At the r2SCAN meta-GGA level, a (123)-oriented surface of tetragonal SrOs3RhB4 (I-4) shows a surface energy per unit area of 1.90 J/m2.